zinc-blende InP in F$\bar{4}$3m, native phosphorus interstitial, charge +2, spin 1/2, about C3v symmetry, nucleus: In with 4 P at 2.54 to 2.63 Å, 3.42 Å from the atom with the most spin, mean of 3 alike by DD-PBE0 on HSE06 geometries (remark: this charge is never the stable one) -> integrated spin magnetization in the atom's Voronoi volume 0.017 electrons
gaseous MnO3Cl, name: chlorotrioxomanganese by binary-encounter-Bethe (BEB) theory on Hartree-Fock orbitals with an ωB97M-V threshold (remark: not checked against measurements; its ionization threshold is unsure; Hartree-Fock's electronic state may differ from DFT's) -> total electron ionization cross section at 200 eV 7.83 Å², total electron ionization cross section at 500 eV 5.00 Å², total electron ionization cross section at 1000 eV 3.15 Å²